{"formula": "HfPd7", "sg": "I4/mmm, #139", "xc": "r²SCAN", "N(E_F) including spin-orbit coupling [per eV per atom]": 0.72}
{"formula": "Mg2CuAu", "sg": "Fm-3m", "xc": "r²SCAN", "N(E_F) including spin-orbit coupling [per eV per atom]": 0.27}
{"formula": "Na3Mn3TaSe8", "sg": "R-3m, #166", "xc": "r²SCAN", "N(E_F) including spin-orbit coupling [per eV per atom]": 0.33}
{"formula": "BaPd2SnBi", "sg": "P2_1/m, #11", "xc": "r2SCAN+rVV10", "N(E_F) including spin-orbit coupling [per eV per atom]": 0.39}